Simulation summary

CaHg3 (P63/mmc), r2SCAN structure; LAK; mean Fermi velocity 9.20 ×10⁵ m/s